1. gaseous SnF4(CO), name: carbonyltetrafluorotin: binary-encounter-Bethe (BEB) theory on G0W0 levels//ωB97X-D3(BJ) (remark: not checked against measurements) total electron-impact ionization cross section at 200 eV 9.22 Å², total electron-impact ionization cross section at 500 eV 6.03 Å², total electron-impact ionization cross section at 1000 eV 3.82 Å²
2. gaseous H2SO4, name: sulfuric acid: binary-encounter-Bethe (BEB) theory on G0W0 levels//ωB97X-D3(BJ) (remark: not checked against measurements) total electron-impact ionization cross section at 200 eV 7.91 Å², total electron-impact ionization cross section at 500 eV 5.00 Å², total electron-impact ionization cross section at 1000 eV 3.12 Å²